Computed values

formula & case & method & remark & n-type SBH modulation by the interfacial dopant, relative to the undoped contact [eV] \\
\hline
Sb in place of As at the interface of TiN(001) on In0.5Ga0.5As(001) & 1.44×10¹⁴ per cm² & HSE & the Fermi level reaches a band edge; a coarse k-mesh; an idealized interface; the same calculation in r2SCAN failed its lab check on Si and Ge & 0.05 \\
substitutional Bi on the Si site at the CoSi$_{2}$(001)/Si(001) interface, sevenfold structure & 0.84×10¹⁴ cm⁻² & r²SCAN & an idealized interface; this method failed its lab check & -0.23 \\
Si-site Al at the interface of TiSi$_{2}$(010) (C54 structure) with silicon (001) & 1.35×10¹⁴ cm⁻² & r²SCAN & an idealized interface; this method failed its lab check & 0.06 \\
interstitial fluorine segregated at the PtSi(110)/Si$_{0.5}$Ge$_{0.5}$(111) interface & 1.25×10¹⁴ cm⁻² & HSE & another sort of site lies lower; the Fermi level reaches a band edge; a lone dopant may differ; an idealized interface; the same calculation in r2SCAN failed its lab check & -0.01 \\
substitutional Ga on the Si site at the CoSi$_{2}$(001)/Si(001) interface, sevenfold structure & 0.84×10¹⁴ cm⁻² & r²SCAN & another sort of site lies lower; a nearly equal site gives another shift; an idealized interface; this method failed its lab check & 0.09 \\
C_N substitutional defect at the HfN(111)/GaN(0001) heterointerface & 0.71×10¹⁴ cm⁻² & r²SCAN & carriers limit the shift; an idealized interface; this method failed its lab check on Si and Ge & 0.01 \\
substitutional Bi on the Si site at the NiSi(100)/Si(111) interface & 1.3×10¹⁴ cm⁻² & HSE & an idealized interface; the same calculation in r2SCAN failed its lab check & -0.02 \\
F interstitial at the NiGe(001)/Ge(001) interface & 1.03×10¹⁴ cm⁻² & r²SCAN & another sort of site lies lower; the Fermi level reaches a band edge; an idealized interface; this method failed its lab check & 0.01 \\
Si-site S at the interface of TiSi$_{2}$(311) (C54 structure) with silicon (111) & 0.43×10¹⁴ cm⁻² & r²SCAN & an idealized interface; this method failed its lab check & -0.01 \\
Cl as an interstitial at the interface of NiSi(001) on Si(001) & 1.12×10¹⁴ per cm² & r²SCAN & another sort of site lies lower; an idealized interface; this method failed its lab check & -0.13 \\
substitutional In on the Si site at the Er$_{3}$Si$_{5}$(0001)/Si(111) interface & 1.3×10¹⁴ cm⁻² & r²SCAN & an idealized interface; this method failed its lab check & 0.19 \\
Pt substituting for Ti at the C49-TiSi$_{2}$(010)/Si(001) interface & 0.84×10¹⁴ cm⁻² & r²SCAN & another sort of site lies lower; an idealized interface; this method failed its lab check & 0.13 \\
Al substituting for Ga or In at the TiN(001)/In$_{0.5}$Ga$_{0.5}$As(001) interface & 1.44×10¹⁴ cm⁻² & HSE & the Fermi level reaches a band edge; a coarse k-mesh; an idealized interface; the same calculation in r2SCAN failed its lab check on Si and Ge & 0.03 \\
substitutional Ge on the Si site at the ZrSi(001)/Si(111) interface & 0.49×10¹⁴ cm⁻² & r²SCAN & an idealized interface; this method failed its lab check & 0.00 \\
Te-for-N substitution at the Pd/GaN interface, Pd(001) on GaN(0001) & 0.71×10¹⁴ cm⁻² & r²SCAN & an idealized interface; this method failed its lab check on Si and Ge & -0.11 \\
substitutional B on the Si site at the NiSi(101)/Si(111) interface & 0.97×10¹⁴ cm⁻² & r²SCAN & the Fermi level reaches a band edge; an idealized interface; this method failed its lab check & 0.30 \\